We ran DFT-r2SCAN on hexagonal vanadium disilicide(10-11) (top layer 2 Si, then Si) and found that its E_vac − EF is 5.10 eV. As measured, VSi2 (P6222) has a work function of 3.2 eV (298 K).
When a N self-interstitial in magnesium tin nitride (MgSnN2) [I-42d] is calculated with DFT-HSE06, the (2+/+) double donor level above the valence band is 0.56 eV, the (2+/+) double donor level below the conduction band is 1.62 eV, the (+/0) donor level above the valence band is 1.83 eV and the (+/0) donor level below the conduction band is 0.35 eV.